DFT results

[r2SCAN shifted to the HSE06 gap] LiBC2O4F2 (Cmcm, No. 63): refractive index along the a axis at 589 nm = 1.38, index of refraction for b-polarized light (589 nm) = 1.66, refractive index along the c axis at 589 nm = 1.48
[r2SCAN] ZrPd6Ag (P4/mmm, No. 123): Zr 4d projected DOS at the Fermi level (states/eV per Zr atom) = 0.35, Pd 4d projected DOS at the Fermi level (states/eV per Pd atom) = 0.61, Ag 4d projected DOS at the Fermi level (states/eV per Ag atom) = 0.11
[r2SCAN] ZrV2Mn3 (P4/mmm, No. 123): ħω_p = 4.18 eV, √⟨v_F²⟩ = 4.26 ×10⁵ m/s, ρ0 × λ = 13.0 ×10⁻¹⁶ Ω m², minimum plasma frequency = 2.30 eV, max. plasma freq. = 4.85 eV, best-axis ρλ = 9.92 ×10⁻¹⁶ Ω m²
[r2SCAN] Li2PmCoH8 (P-3m1, No. 164): electron DOS mass mde = 1.4 m₀, conduction band effective density of states Nc at room temperature = 4.4e+19 cm^-3, energy distance from the lowest conduction band to the next = 1.25 eV, effective mass of holes = 0.32 m₀, density of states effective mass of holes = 0.56 m₀, effective density of states in the valence band at room temperature = 1.1e+19 cm^-3
[r2SCAN] SrInSn (P-6m2, No. 187): product of resistivity and electron mean free path along the least favourable axis = 37.0 ×10⁻¹⁶ Ω m²
[r2SCAN+rVV10] Cs3SbO3 (P213), 121Sb Mössbauer spectrum: isomer shift (IS) at the Sb site relative to InSb = 1.25 mm/s, antimony nuclear quadrupole coupling e²Qq = 11.63 mm/s, principal EFG component Vzz at the Sb site = -26.5 ×10²¹ V/m², EFG asymmetry parameter η at the Sb site = 0.00
[r2SCAN+rVV10] KInP (C2/m, No. 12): electron DOS mass mde = 0.97 m₀, conduction band effective density of states Nc at room temperature = 2.4e+19 cm^-3, energy distance from the lowest conduction band to the next = 0.60 eV, effective mass of holes = 0.99 m₀, density of states effective mass of holes = 1.8 m₀, effective density of states in the valence band at room temperature = 6e+19 cm^-3
[r2SCAN shifted to the HSE06 gap] Ca3Cu2Zn2P4 (P-3m1, No. 164): n(E ⊥ c) at 589 nm = 3.80, refractive index along the c axis at 589 nm = 3.50
[r2SCAN] Na2GaBSe4 (I-4, No. 82): electron DOS mass mde = 0.26 m₀, conduction band effective density of states Nc at room temperature = 3.4e+18 cm^-3, energy distance from the lowest conduction band to the next = 0.74 eV, effective mass of holes = 0.55 m₀, density of states effective mass of holes = 0.56 m₀, effective density of states in the valence band at room temperature = 1.1e+19 cm^-3
[r2SCAN] Pu5Pb3 (I4/mcm, No. 140): formation energy per atom = -0.5 eV/atom
[r2SCAN+rVV10] C12H10ClNO2Ru (P-1, No. 2): elastic tensor component C44 = 12.1 GPa, elastic tensor component C55 = 6.5 GPa, elastic tensor component C66 = 6.9 GPa, elastic tensor component C14 = 0.1 GPa, elastic tensor component C15 = -1.3 GPa, elastic tensor component C16 = 0.4 GPa
[r2SCAN+rVV10 shifted to the HSE06 gap] KCrP2Se5S2 (C2): refractive index at 589 nm at 3° to the c axis = 2.51, index of refraction for b-polarized light (589 nm) = 2.74, refractive index at 589 nm nearly normal to the bc plane = 2.84